- PdCo₃ intermetallic (Cmmm): LDA (remark: doubtful: it includes the strain energy of another functional's geometry) energy of formation 0.16 eV per atom
- niobium tin sulfide (NbSnS₄) (P3m1): WC density of states within about 0.2 eV of the Fermi level 0.378 states/eV per atom
- cubic zirconium dioxide, at a pressure of 5 GPa: PBEsol mean electron mass 0.74 electron masses
- aluminium tantalate (Cmmm), (100) biaxial strain, ε = +2%: PBE (remark: without LO-TO splitting) top optical phonon 803 cm⁻¹